DFT results

GGA-PBEsol gives an iodine-on-tellurium substitution (I_Te) in SbGaS2Te (Cc) (1 out of 6) a lattice parameter a of 10.55 angstrom, a b of 9.070 angstrom, a lattice constant c of 7.175 angstrom, an average distance from the dopant atom to the nearest neighboring atom of 2.604 angstrom and a volumetric strain based on volume per atom of 4.770 %.

r²SCAN gives AgCuGa4 (P4/mmm) a lattice parameter a of 4.077 angstrom, a lattice constant c of 6.299 angstrom, a ρ of 7.141 g/cm3, a mean nearest-neighbour distance of 2.515 angstrom and a shortest interatomic contact of 2.482 angstrom.